- HfO2 (space group Pca21), Si on Hf's site next to a vacancy of O, charge -1, spin 1/2, on the O site with 3 Hf at a mean 2.10 Å, about C1 symmetry, nucleus: Hf with 6 O at 2.00 to 2.29 Å, 3.28 Å from the atom with the most spin: PBEsol on HSE06 geometries (remark: the electron may be partly the host's own; the isotropic part lacks core polarization) Hf-177 isotropic HFCC 38.4 MHz, axial part (A∥ − A_iso)/2 of the ¹⁷⁷Hf hyperfine tensor 3.61 MHz
- zircon-type HfSiO4, Mn_Hf, charge -1, spin 2, about C2v symmetry, nucleus: Hf with 8 O at 2.01 to 2.28 Å, 3.64 Å from the atom with the most spin, mean of 2 alike: r2SCAN on HSE06 geometries (remark: hardly checked against measurements for such a metal; the isotropic part lacks core polarization) Hf-177 isotropic HFCC 0.56 MHz, axial part (A∥ − A_iso)/2 of the ¹⁷⁷Hf hyperfine tensor 0.12 MHz
- HfZrO4 (space group Pc), La on Hf's site next to a vacancy of O, polar orthorhombic phase, Hf and Zr in alternate (001) planes, charge +2, spin 1/2, on the O site with 2 Hf and 1 Zr at a mean 2.11 Å, about C1 symmetry, nucleus: Hf with 7 O at 2.09 to 2.20 Å, 2.14 Å from the atom with the most spin: r2SCAN on HSE06 geometries (remark: the defect's images may have set the spin's place; the isotropic part lacks core polarization) Hf-177 isotropic HFCC -17.3 MHz, axial part (A∥ − A_iso)/2 of the ¹⁷⁷Hf hyperfine tensor -0.56 MHz